Calculated properties

PdRh6Nb5 [Immm, no. 71]
functional: r2SCAN
mean atoms-in-molecules (AIM) charge on Nb: 1.13 e
mean atoms-in-molecules (AIM) charge on Rh: -0.86 e
mean atoms-in-molecules (AIM) charge on Pd: -0.47 e

OsTl2K2O6 [C2/m, no. 12]
functional: r2SCAN
mean atoms-in-molecules (AIM) charge on K: 0.86 e
mean atoms-in-molecules (AIM) charge on Tl: 0.82 e
mean atoms-in-molecules (AIM) charge on Os: 2.86 e
mean atoms-in-molecules (AIM) charge on O: -1.03 e

Re2Hg5O10 [P2_1/c, no. 14]
functional: r2SCAN+rVV10
in-plane conduction-band effective mass: 0.31 m_e
n-type DOS effective mass: 0.45 m_e
effective density of states for electrons at T = 300 K: 7.6e+18 per cm³
ΔE to next CB: 1.25 eV
m_h: 3.1 m_e
in-plane effective mass of holes: 3.4 m_e

Sr3Zn4 [Cmcm]
functional: r2SCAN
Drude plasma energy ħΩ_p: 2.89 eV
rms electron group velocity at E_F: 3.54 ×10⁵ m/s
bulk resistivity × electron mean free path: 24.2 ×10⁻¹⁶ Ω m²
minimum plasma energy ħω_p: 1.57 eV
Drude plasma energy (maximum over directions): 3.60 eV
best-axis ρλ: 15.6 ×10⁻¹⁶ Ω m²

Au3AgSc2 [P4mm, no. 99]
functional: r2SCAN
DOS(E_F): 0.32 per eV per atom

Zn4Y3Ca [P4/mmm, no. 123]
functional: r2SCAN
mean atomic volume: 22.9 A^3/atom

(CH3NH3)2AgInBr6 [P-3, no. 147]
functional: r2SCAN+rVV10
closest N–H contact distance: 1.03 angstrom
closest C–H contact distance: 1.09 angstrom
closest H–Br contact distance: 2.67 angstrom
closest In–Br contact distance: 2.69 angstrom
closest Ag–Br contact distance: 2.91 angstrom

Pu3PaRb4S8 [R-3m, no. 166]
functional: r2SCAN+rVV10
closest Pa–S contact distance: 2.77 angstrom
closest Pu–S contact distance: 2.83 angstrom
closest Rb–S contact distance: 3.31 angstrom